Computed values

- hydroxylated wurtzite ZnO(0001) (5.6 bridging OH/nm²), surface Zn atom (bonded to 3 O, and to Cl of the adsorbate; 1.4 Å below the adsorbate-free surface's top heavy atom; Zn-O 1.95 to 1.97 Å, Zn-adsorbate Cl 2.44 Å) beside intact adsorbed HfCl4, coverage 0.92 per nm²: PBEsol ΔSCF on r2SCAN+rVV10 geometries (remark: its lab check passed, but had no case like this; the slab has an unscreened polarization field; the slab's own field lowers the top's lines by roughly 0.2 eV against the substrate's; a bond of the surface opens) core-level Zn 2p3/2 binding-energy shift (relative to the substrate's own line) 0.67 eV